Simulation summary

According to r2SCAN on r2SCAN+rVV10 geometries, a Br atom (bonded to Hf, and to 3 Ru of the surface; one of 2 alike) of intact adsorbed HfBr4 on (2×2)-O/Ru(0001) (0.25 ML, hcp hollow) (at a coverage of 0.99/nm²) (remark: partly dissociated, with a bond stretched by over 18%; a bond of the surface opens) has a Br Bader charge (ground state) of -0.41 e, a Bader charge of Br with the core hole (hole charge included) of 0.03 e and an adsorbate's uptake of Bader electrons in response to core ionisation (overstates the charge transfer) of 0.65.
According to r2SCAN meta-GGA, InGaZnO4 (R3m) with Tl on 11.1% of the In sites (1.4×10²¹ cm⁻³) (crystal with Ga and Zn in separate layers, periodic array of neutral dopants, at the undoped r2SCAN lattice, no spin-orbit coupling) (remark: not checked against measurements) has a relative conduction band velocity at E_F assuming one electron per dopant (doped over undoped, with the dopant-array band-folding correction) of 0.93, a Bloch character of the unfolded conduction band at the filling level for one electron per dopant atom of 85 %, a Tl-derived fraction of the conduction band (CB) at the nominal Fermi level for one electron per impurity of 15 % and a host CB weight on the substitution site before doping (at E_F for one electron per dopant) of 3.0 %.
According to GGA-PBEsol, the band of the antisymmetric N-H stretch of weakly hydrogen-bonded NH2 bonded to Al (2 modes per cell) at the reacting site before the step N-H* + SiMe3(NMe2) → N-SiMe3* + HNMe2 on AlN(10-10), with one NH2 on each top Al and one H on each top N (0.9 nm² cell) (remark: not checked against measurements; rough, from few k-points) has a per-cell infrared absorption intensity summed over x and y in the surface plane of 49 km/mol.
According to vdW-DF2, acetic acid adsorbed on Ir(111), with a quarter layer of O in fcc hollows (2×2) (not dissociated, surface concentration 0.98E14 cm-2) (remark: at best metastable, as a reacted form is lower in r2SCAN+rVV10) has a shortest O-Ir bond length between adsorbate and surface of 2.28 Å.
At the optB88-vdW//rev-vdW-DF2 level, loss of one I atom from adsorbed SiCl2I2 to the surface, forming SiCl2I* and I*, on Si-terminated NiSi2(111) (remark: not checked against measurements) shows a reaction energy for separately adsorbed reactants and products of -1.25 eV.
According to scalar-relativistic ωB97M-V, a pair of neutral Ru and W atoms in vacuum (lowest electronic state found, head-on collision, vs. center-of-mass energy) (remark: not checked against measurements) has a distance of closest approach at 300 eV of 0.941 Å, a distance of closest approach at 1000 eV of 0.717 Å and a distance of closest approach at 3000 eV of 0.528 Å.
At the scalar-relativistic Hartree-Fock level, an isolated pair of neutral K and In atoms (lowest electronic state found, classical scattering by the repulsive part of the potential, by centre-of-mass energy) (remark: not checked against measurements) shows a momentum transfer cross-section σ_mt at a collision energy of 100 eV of 4.61 Å², a momentum transfer cross-section σ_mt at a collision energy of 300 eV of 2.66 Å², a momentum transfer cross-section σ_mt at a collision energy of 1000 eV of 1.39 Å² and a momentum transfer cross-section σ_mt at a collision energy of 3000 eV of 0.686 Å².
At the LAK on r2SCAN geometries level, an O atom (bonded to 2 Ga and 1 Zn at 1.81 to 1.95 Å) in amorphous InGaZnO4 (cooled at 3 K/ps) (defect-free, quenched sample 1) (remark: such values missed their lab check; a learned potential made the glass) shows a ¹⁷O QCC (C_Q) of 4.42 MHz.
According to r2SCAN + a Boltzmann size-effect model, L12 Al3Li (single-crystalline, (110) top surface, I ∥ [001], specularity parameter p = 0 at all surfaces) (remark: not checked against measurements; its bulk resistivity comes from a calculation that missed its lab check) has a thin-film resistivity at 295 K and 5 nm thickness of 13.0 uOhm cm, a thin-film resistivity at 295 K and 10 nm thickness of 9.01 uOhm cm and a thin-film resistivity at 295 K and 20 nm thickness of 6.77 uOhm cm.
According to DD-PBE0, a-InGaZnO (In:Ga:Zn = 5:1:3) with one O atom replaced by N (Fermi energy at the conduction band edge, ½N2 and ½O2 reference states, O site formerly bound to Ga (1.79 Å), Zn (1.88 Å), In (2.10 Å)) (remark: a learned potential made the glass; not checked against measurements, and a related check on crystals missed; a single hole may be bound too weakly; one site in one model) has an E_form, charge state 0 of 4.76 eV.
According to optB86b-vdW on r2SCAN geometries, In at the Ti position (InTi) in orthorhombic titanium disilicide in Fddd, #70 (rich conditions defined by equilibrium with the elemental solids or by vacancy formation energies falling to zero, other intermetallic or compound phases disregarded) (remark: not checked against measurements) has a solution energy of In under Ti-rich conditions, relative to bulk In of 4.24 eV and a solution energy of In under Si-rich conditions, relative to bulk In of 2.59 eV.
According to transition-state theory on HSE06-D3(BJ)//r2SCAN+rVV10, tetrakis(dimethylamido)hafnium adsorbed on a full inhibitor layer of trichloro(propyl)silane (bound by Si(nPr)Cl3 + H* → SiC3H7Cl2* + HCl; 2.5 per nm²) on a-HfO2 slab with 6.7 surface OH per nm² (cell footprint 1.19 nm², gas pressure set to 10 Pa) (remark: not checked against measurements; one patch of a glass that a learned potential made; with estimated vibrations) has a lg θ_eq for molecular adsorption at 250 °C, with no reactions considered of -7.1.
According to rev-vdW-DF2, the overall reaction MoCl5(g) + (13/4) SiH4(g) = MoSi2(s) + (5/4) SiCl4(g) + (13/2) H2(g) (remark: this method missed its lab check, putting depositions too far uphill) has a reaction energy from total electronic energies of -5.09 eV, a Gibbs free energy change at 200 °C for gaseous reactants and products each at 1 bar of -6.74 eV, a Gibbs free energy change at 300 °C for gaseous reactants and products each at 1 bar of -7.05 eV and a Gibbs free energy change at 400 °C for gaseous reactants and products each at 1 bar of -7.36 eV.
According to HSE06-D3(BJ)//r2SCAN+rVV10, the reaction H(g) + H* → H2(g) (abstraction by a radical) at a surface C atom on H-covered diamond(001)-2×1 (1.01 nm² slab cell) (remark: not checked against measurements) has an adsorption energy before reaction, E(adsorbed) − E(separated) of 0.01 eV, an overall reaction energy, from separated reactants to separated products of 0.11 eV, a reaction energy ΔE, separated reactants → adsorbed products (before desorption) of 0.03 eV and an energy needed to release the adsorbed product into the gas phase of 0.08 eV.
According to HSE06+rVV10 on r2SCAN+rVV10 geometries, single Mo atom on freestanding pristine monolayer 1T-PtSe2 (initial adsorption site, periodic layer of 48 atoms per supercell) (remark: the spin state depends on the k-mesh) has an energy of the highest occupied state referenced to the atom-side vacuum level of -4.67 eV and an E_LUMO − E_vac (atom side) of -4.07 eV.
According to DD-RSH-CAM, Ta at the Ge position (TaGe) in α-germanium monotelluride (remark: spin-orbit coupling matters here, and is left out; less sure for a partly filled d or f shell; this method missed its lab check) has a (0/+) CTL above the VBM of 0.19 eV and a (0/+) CTL below the CBM of 0.36 eV.
At the a collision-limit estimate on PBE0-D3(BJ) level, the gas-phase reaction GeMe(OH)3 → Ge(OH)3 + Me (remark: not checked against measurements) shows a common logarithm of an upper bound on the high-pressure-limit rate constant in s⁻¹ at 200 °C of -18.0, a common logarithm of an upper bound on the high-pressure-limit rate constant in s⁻¹ at 300 °C of -11.6 and a common logarithm of an upper bound on the high-pressure-limit rate constant in s⁻¹ at 400 °C of -7.1.
According to optB88-vdW//rev-vdW-DF2, loss of one H atom from adsorbed CHNH2 to the surface, forming CNH2* and H*, on Al-terminated Al3Ta(110) (remark: the same calculation in rev-vdW-DF2 missed its lab check) has an activation barrier relative to the adsorbed reactant of 0.90 eV.
At the optB88-vdW//rev-vdW-DF2 level, TiBr2(ads) → TiBr(ads) + Br(ads) on TiN(100) with mixed N/Ti termination (remark: this method puts whole depositions too far uphill) shows a reaction energy for separately adsorbed reactants and products of 1.32 eV.
At the B2GP-PLYP-D3(BJ)//ωB97X-D3(BJ) level, the gas-phase dissociative electron attachment e⁻ + InMeEt → InEt + CH3⁻ (remark: not checked against measurements) shows a thermochemical threshold at 0 K of 1.10 eV.
At the DFT-LDA level, polar orthorhombic Hf0.5Zr0.5O2 (space group Pca2₁) (Hf16Zr16O64 SQS (one configuration), (101) film, in-plane strain +1% biaxial, single domain, long axis labelled 1, polarization axis labelled 3 with its sense taken from the fluorite parent) (remark: not checked against measurements) shows an elastic tensor component C11 of 397 GPa, an elastic tensor component C22 of 409 GPa, an elastic tensor component C33 of 387 GPa, an elastic tensor component C23 of 133 GPa, an elastic tensor component C13 of 123 GPa and an elastic tensor component C12 of 154 GPa.
At the HSE06 hybrid DFT level, interstitial Zn in zinc-blende SiGe in F-43m (an ordered alloy, in its lowest form at each charge) (remark: not checked against measurements) shows a (+2/+1) charge transition level above the VBM at -1.5% hydrostatic volume change of 0.141 eV, a (+2/+1) charge transition level above the VBM at +1.5% hydrostatic volume change of 0.140 eV, a thermodynamic transition level ε(+2/+1) relative to the valence band maximum under -2% biaxial strain in the (001) plane of 0.034 eV, a CTL (+2/+1) referenced to the valence band edge at -1% strain, uniaxial loading along [110] of 0.068 eV and a CTL (+2/+1) referenced to the valence band edge at +1% strain, uniaxial loading along [110] of 0.097 eV.
At the r2SCAN on HSE06 geometries level, Fe on Zr's site in monoclinic ZrO2 in P21/c (charge +1, spin 5/2, about C1 symmetry, nucleus: Zr with 7 O at 2.04 to 2.29 Å, 3.15 Å from the atom with the most spin) shows a ∫(ρ↑ − ρ↓) dV over the atom's Voronoi cell of 0.000 electrons.
At the GGA-PBEsol level, cubic Li2IrGa in F-43m, #216 (DFT-r2SCAN optimised crystal structure) shows a ⟨v_F⟩ of 8.84 ×10⁵ m/s.